Computed values

compound & case & method & remark & molecular adsorption energy (negative if bound) [eV] \\
\hline
OH-terminated amorphous SiO$_2$ (4.1 OH nm⁻²) & Mo(CO)6 adsorbed on a full inhibitor layer of (dimethylamino)trimethylsilane (bound by SiMe3(NMe2) + H* → SiC3H9* + C2H7N; 2.8 per nm²), less one molecule per cell,, 1.45 nm² cell & r²SCAN+rVV10 & not checked against measurements; one patch of a glass that a learned potential made; the slab has a lower form & -0.60 \\